| compound | system | theory | remark | result |
|---|---|---|---|---|
| Cu2O(100) with a bridging OH density of 5.6 nm⁻², as a model of the native oxide on Cu | reaction HfCl4 → HfCl3* + Cl* (with one of the surface's OH pulled off it and onto the Hf), 1.43 nm² cell | optB88-vdW//r²SCAN+rVV10 | r2SCAN+rVV10 missed its lab check on barriers; a lower path may exist | ΔE‡ (from the adsorbed state) 0.56 eV; apparent activation energy relative to the separated reactants -0.98 eV |
| 2×1-reconstructed Si(001) with rebonded SB steps, otherwise H-terminated | reaction AsCl3(g) → AsCl2* + Cl* (dissociative adsorption) at two neighbouring rebonded atoms at a step's foot (bare Si and bare Si), 4.73 nm² cell | r²SCAN+rVV10 | this method missed its lab check on barriers; no saddle was found; the barrier from the intact adsorbed state is unknown | activation barrier from the start of the path 0.00 eV |
| β-Si3N4(0001) with 6.0 surface NH2 and 6.0 surface NH species per square nanometre | reaction Hf-N-H* + AlCl3 → Hf-N-AlCl2* + HCl (next cycle's ligand exchange; following N-H* + HfCl4 → N-HfCl3* + HCl and then N-HfCl3* + NH3 → N-HfCl2(NH2)* + HCl and then N-HfCl2(NH2)* + NH3 → N-HfCl(NH2)2* + HCl and then N-HfCl(NH2)2* + NH3 → N-Hf(NH2)3* + HCl; the grafted Hf is bonded to one N and two NH2 of the surface), 1.50 nm² cell | ωB97M-V//r²SCAN+rVV10 | r2SCAN+rVV10 missed its lab check on barriers; the saddle may be that of another motion | transition-state energy relative to the adsorbed state 1.28 eV; TS energy vs. separated reactants -2.00 eV; activation energy of the reverse reaction starting from an intermediate 0.48 eV; max(E_j − E_i) over all states i and later states j of the reaction path, including the desorbed state 1.72 eV |
| amorphous SiO2 with 4.1 OH/nm² | reaction OH* + BuPO3H2 → O2P(OH)Bu* + H2O (BuPO3H2 = butylphosphonic acid), 1.45 nm² cell | ωB97M-V//r²SCAN+rVV10 | r2SCAN+rVV10 missed its lab check on barriers; one patch of a glass that a learned potential made; the slab has a lower form | ΔE‡ (from the adsorbed state) 0.96 eV; apparent activation energy relative to the separated reactants -0.61 eV |
| otherwise Cl-covered Ge(001) with a (2×1) reconstruction | reaction GeH4(g) → GeH3* + H* (dissociative adsorption) at the two atoms of one dimer (bare Ge and bare Ge), 2.56 nm² cell | RPBE//r²SCAN+rVV10 | r2SCAN+rVV10 missed its lab check on barriers | transition-state energy relative to the adsorbed state 1.08 eV; TS energy vs. separated reactants 0.95 eV |
| hydroxylated α-Al2O3(0001), with 15.3 bridging OH per nm² | reaction O-H* + SiMe3Cl → O-SiMe3* + HCl (first ligand exchange), 1.37 nm² cell | RPBE//r²SCAN+rVV10 | r2SCAN+rVV10 missed its lab check on barriers; a lower path may exist | transition-state energy relative to the adsorbed state 2.14 eV; TS energy vs. separated reactants 2.31 eV; max(E_j − E_i) over all states i and later states j of the reaction path, including the desorbed state 2.31 eV |
| amorphous HfO2 with 6.7 OH/nm² | reaction O-H* + SiPh(OMe)3 → O-SiPh(OMe)2* + MeOH (SiPh(OMe)3 = trimethoxy(phenyl)silane), 1.19 nm² cell | r²SCAN+rVV10 | this method missed its lab check on barriers; includes a surface proton's move; one patch of a glass that a learned potential made; the saddle covers only part of the step | ΔE‡ (from the adsorbed state) 0.76 eV |
| otherwise clean silicon (001)-2×1 surface with one antimony atom just beneath the site | reaction H* + H* → H2(g) (recombinative desorption) at neighbouring atoms of two dimers in one row (Si-H and Si-H), 2.36 nm² cell | RPBE//r²SCAN+rVV10 | r2SCAN+rVV10 missed its lab check on barriers | activation energy E_a 1.95 eV; reverse barrier height with respect to the products in their adsorbed state 0.31 eV |
| H-covered 4H-SiC(0001) with bilayer steps, apart from the reacting sites | reaction SiH2Cl* + H* → SiH2* + HCl(g) (elimination from an adsorbed fragment; the group's Cl leaves with the other site's H, and its Si atom bonds to that site) at two neighbouring atoms of a step's edge (C-SiH2Cl and C-H), 2.62 nm² cell | ωB97M-V//r²SCAN+rVV10 | not checked against measurements; a higher saddle may lie on the way; the reference surface relaxed to a lower form; the saddle covers only part of the step | activation energy E_a 3.65 eV; reverse barrier height with respect to the products in their adsorbed state 0.49 eV |
| Si0.5Ge0.5(100)-(2×1), with one H on each dimer atom | reaction Mo(CO)6 → Mo(CO)5* + CO, 1.22 nm² cell | HSE06-D3(BJ)//r²SCAN+rVV10 | r2SCAN+rVV10 missed its lab check on barriers; one random arrangement of the alloy | ΔE‡ (from the adsorbed state) 1.34 eV; apparent activation energy relative to the separated reactants 0.77 eV |
| hydroxyl-covered (0001) face of hexagonal La2O3 with an areal density of 10.0 OH nm⁻² | reaction O-H* + O-Hf(NEtMe)3* → (O)2Hf(NEtMe)2* + HNEtMe (later ligand exchange; following O-H* + Hf(NEtMe)4 → O-Hf(NEtMe)3* + HNEtMe; the grafted Hf is bonded to one O and one OH of the surface), 1.20 nm² cell | r²SCAN+rVV10 | this method missed its lab check on barriers | activation energy E_a 0.24 eV; reverse barrier height with respect to the products in their adsorbed state 0.77 eV; max(E_j − E_i) over all states i and later states j of the reaction path, including the desorbed state 0.86 eV |
| wurtzite-type ZnO(10-10), clean surface | ligand transfer O* + COCl2 → O-COCl* + Cl*, which hands Cl to a top Zn atom (originally bonded to 3 O), 1.34 nm² cell | ωB97M-V//r²SCAN+rVV10 | not checked against measurements | ΔE‡ relative to the adsorbed state 0.11 eV; E_TS relative to the separated reactants -0.72 eV; reverse barrier 2.53 eV; overall energy barrier (largest energy rise from any state to any later state) 0.11 eV |
| otherwise unpassivated Al0.25Ga0.75N(10-10) surface | reaction CH3* + H* → CH4(g) (recombinative desorption) at two bonded surface atoms (Ga-CH3 and N-H), 1.29 nm² cell | HSE06-D3(BJ)//r²SCAN+rVV10 | r2SCAN+rVV10 missed its lab check on barriers; one random arrangement of the alloy | activation energy E_a 2.46 eV; reverse barrier height with respect to the products in their adsorbed state 0.99 eV |
| Mo(110) (clean surface) | reaction MoCl5 → MoCl4* + Cl* at a full inhibitor layer of methanesulfonic acid (bound by MeSO3H → CH3SO3* + ½ H2; 5.9 per nm²), 1.54 nm² cell | optB88-vdW//r²SCAN+rVV10 | not checked against measurements; the adsorbed precursor is ionized, so this holds only at about one per cell; the inhibitors move aside, over an unknown barrier | ΔE‡ (from the adsorbed state) 2.88 eV |
| Ru(0001) with O adatoms occupying 25% of the hcp hollow sites in a (2×2) array | reaction MoF6 → MoF5* + F*, 1.01 nm² cell | rev-vdW-DF2//r²SCAN+rVV10 | r2SCAN+rVV10 missed its lab check on barriers | ΔE‡ (from the adsorbed state) 0.04 eV; apparent activation energy relative to the separated reactants -0.62 eV |
| GeS2 in the amorphous state | reaction Ge-S + HF → Ge-F + H-S of one molecule with one Ge-S bond, at one 2.25 Å bond picked for a low transition state, with the attacked Ge bonded to 4 S, and the leaving S to 2 Ge at an angle of 104° to the bond | rev-vdW-DF2 on r²SCAN+rVV10 geometries | barely checked against measurements; a learned potential made the glass; other bonds change too; probably about 0.2 eV too low, to judge by coupled cluster on molecules; the highest of 2 saddles; a higher saddle may lie on the way | activation barrier ΔE‡ referenced to the molecule's most stable precursor state at the bond 0.15 eV |
| bare WC(0001), ending in W | reaction Ru(EtCp)2 → C14H17Ru* + H* (by C-H scission; Ru(EtCp)2 = bis(ethylcyclopentadienyl)ruthenium) at a full inhibitor layer of aniline (bound by aniline → C6H6N* + ½ H2; 3.4 per nm²), less one molecule per cell,, 0.88 nm² cell | r²SCAN+rVV10 | not checked against measurements; crowded by its periodic images | ΔE‡ (from the adsorbed state) 0.69 eV |
| amorphous Ta2O5 with 4.7 OH per nm² | reaction C4H9S* + H2 → BuSH + H* at a full inhibitor layer of butanethiol (bound by BuSH + OH* → C4H9S* + H2O; 3.1 per nm²), 1.27 nm² cell | HSE06-D3(BJ)//r²SCAN+rVV10 | r2SCAN+rVV10 missed its lab check on layers' densities and losses; one patch of a glass that a learned potential made; the slab has a lower form | ΔE‡ (from the adsorbed state) 1.23 eV; apparent activation energy relative to the separated reactants 1.18 eV; adsorbed-product state energy with respect to the isolated reactants 0.68 eV; ΔE, separated reactants → separated products 1.57 eV; energy required to desorb the gaseous product 0.89 eV |